ordered Sn0.5Si0.125Ge0.375 (Pmm2); OFR2 (remark: doubtful: it includes the strain energy of another functional's geometry); heat of formation 0.09 eV/atom
TiRhP (Pnma); r2SCAN; density of states within about 0.4 eV of the Fermi energy 0.345 states/eV per atom
LiCa2AgCl6 (R3), at 1 GPa; LAK; median ħω of optical transitions 10.00 eV
Fe2PtNiN (P4/mmm); PBEsol; elastic stiffness constant C13 164.9 GPa; elastic stiffness constant C33 424.3 GPa; elastic stiffness constant C44 88.98 GPa; highest spin magnetic moment among all atomic sites 2.555 μ_B; magnetocrystalline anisotropy per atom (positive favours an easy axis over an easy plane) 0.270 meV per atom; magnetocrystalline anisotropy constant K (K > 0 for an easy axis) 3.971 MJ/m³
Ta11W (Cmmm), +4.5% isotropic strain within the (001) plane; PBEsol; V/N 18.0 Å3/atom
RbCdSbCl6 (P312), +2.4% biaxial strain parallel to (0001), zero out-of-plane strain; HSE06; mean nearest-neighbor separation 2.761 angstrom; minimum distance from Cl to its nearest neighbors 2.676 angstrom; longest Cl–neighbour distance in the first coordination sphere 2.677 angstrom
Pt2RhAl3 (P4/mmm); r2SCAN+rVV10 (remark: doubtful: it includes the strain energy of another functional's geometry); heat of formation -1.03 eV/atom
La2OS2 (P4/nmm); r2SCAN+D3(BJ) (remark: doubtful: the cell is unstable against strain in DFT); elastic stiffness constant C11 136.1 GPa; elastic stiffness constant C12 47.68 GPa; elastic stiffness constant C13 43.14 GPa; elastic stiffness constant C33 99.72 GPa; elastic stiffness constant C44 -9.91 GPa
Cr4AgHgSe8 (F-43m), magnetic configuration: parallel; PBEsol; V/N 21.3 Å3/atom
Sr2In6Ga (P-3m1); MACE-MPA-0 (machine-learned potential); V/N 28.2 Å3/atom
VSi (P213); r2SCAN; ρ_calc 5.020 g cm⁻³; mean nearest-neighbor separation 2.377 angstrom; lattice constant a 4.711 angstrom; average Si-site bond length (13 nearest neighbors) 2.704 angstrom
MgBeCd4S6 (Cm); HSE06; calculated direct gap Eg,dir 2.927 eV; orientationally averaged effective hole mass (harmonic average) 0.547 m_0
Cd2CuHgTe4 (Pmm2); r2SCAN; density of states within about 0.4 eV of the Fermi energy 0.452 states/eV per atom
gamma-tellurium dioxide, uniaxial strain ∥ [001]: +2%, transverse dimensions constant; HSE06 (remark: doubtful: a control may not isolate what it is meant to, or may not be quite as described); calculated band gap 4.28 eV; vs experiment: unstrained TeO2 (α, P41212): optical gap = 3.75 eV
Rb2SiSb2 (Ibam), +1% biaxial strain in the (010) plane; PBEsol; ΔE vs. the undeformed cell 1.042 meV per atom; mean in-plane stress (negative in compression) 0.428 GPa
Fe3N2 (R-3c); SevenNet-0 (machine-learned potential); V/N 8.8 Å3/atom
NaHTe (P21/m); BEEF-vdW; bulk elastic modulus 15 GPa
Ta6Co5Cu (Immm); PBEsol+DMFT; largest paramagnetic-state d-shell local moment at long times 0.824 μ_B; largest instantaneous d-electron local moment 1.587 μ_B; mass enhancement m*/m 1.952
Y2AlInN4 (Cmmm); PET-OMAD-S (machine-learned potential); bulk elastic modulus 155 GPa
WMo2Te6 (C2/m), +2.4% biaxial strain in the (001) plane; HSE06; calculated band gap 0.00 eV
Hf2Co3Si (P63/mmc); PBEsol; softest optical mode frequency at q = 0 (negative if unstable) 64.37 1/cm
Ni2Ge3 (C2/c); mBEEF (remark: doubtful: it includes the strain energy of another functional's geometry); heat of formation -0.18 eV/atom
Cu7Pb (Fm-3m); r2SCAN-L; density of states within about 0.2 eV of the Fermi energy 0.287 states/eV per atom
Fe5Pd (P-3m1); BLYP; calculated band gap 0.00 eV